Benchmark for Cu2HgSnTe4 (I-42m)

Lattice constant a
- calculated, DFT-r2SCAN: 6.259 Å
- experiment: 6.191 Å (tetragonal)